First-principles data

| formula | case | functional | remark | result |
|---|---|---|---|---|
| one Sb atom on free-standing monolayer 1H-WSe2 with two Se vacancies, one in each face and as close as they can be | - | RPBE on r²SCAN+rVV10 geometries | not checked against measurements | barrier to pass through the sheet from where it lands 2.84 eV |
| gaseous NiMe | name: methylnickel | ωB97X-D3(BJ) | - | Hirshfeld charge on the Ni atom 0.18 e; Hirshfeld charge on the methyl ligand -0.18 e; Hirshfeld spin population on the Ni atom 1.01; Hirshfeld spin population on the methyl ligand -0.01 |